Computed values

At the transition-state theory on ωB97M-V//r2SCAN+rVV10 level, the reaction O-H* + Ru(chd)(CO)3 → O-Ru(CO)3(chd·H)* (Ru(chd)(CO)3 = tricarbonyl(1,3-cyclohexadiene)ruthenium) at a full inhibitor layer of trimethoxy(propyl)silane (bound by Si(nPr)(OMe)3 + H* → SiC5H13O2* + CH4O; 2.8 per nm²), less one molecule per cell, on a-SiO2 (4.1 OH/nm²) (1.45 nm² cell, gas at 10 Pa) (remark: not checked against measurements; one patch of a glass that a learned potential made; the product can fall back, so it assumes a further step that takes 1 s; the slab has a lower form; with estimated vibrations) shows a log10 of the net rate per site in s⁻¹ at 150 °C, for this reaction in the absence of competing ones of -21.2, a log10 of the net rate per site in s⁻¹ at 250 °C, for this reaction in the absence of competing ones of -20.1 and a log10 of the net rate per site in s⁻¹ at 350 °C, for this reaction in the absence of competing ones of -19.3.
At the transition-state theory on ωB97M-V//r2SCAN+rVV10 level, the reaction NH2* + triazole → C2H2N3* + NH3 (triazole = 1,2,4-triazole) on amorphous Si3N4 with 4.3×10¹⁴ cm⁻² NH2 and 4.3×10¹⁴ cm⁻² NH (1.16 nm² cell, gas at 10 Pa) (remark: r2SCAN+rVV10 missed its lab check on sticking probabilities; a lower path may exist; its edge-sharing tetrahedra may be unusually reactive; one patch of a glass that a learned potential made; the slab has a lower form) shows a log10 of the net rate per site in s⁻¹ at 150 °C, for this reaction in the absence of competing ones of -5.4, a log10 of the net rate per site in s⁻¹ at 250 °C, for this reaction in the absence of competing ones of -4.4, a log10 of the net rate per site in s⁻¹ at 350 °C, for this reaction in the absence of competing ones of -3.8 and a log10 of the net rate per site in s⁻¹ at 450 °C, for this reaction in the absence of competing ones of -3.3.